DFT results

* ScPdCuSn (F-43m): BLYP B_0 93 GPa
* B3As2Sb (P3m1, #156): r2SCAN B_0 125 GPa
* BaLaTe2 (P4/mmm, #123): PBEsol B_0 46 GPa
* AuAg4 (I4/m): PBEsol B_0 130 GPa